DFT results

formula & space group & theory & smallest cell that fits ZnO(0001) within 2% [Å²] & strain at the best simple match to ZnO(0001) [%] \\
\hline
TaGa & P4/mmm & r2SCAN & 45 & 14.6 \\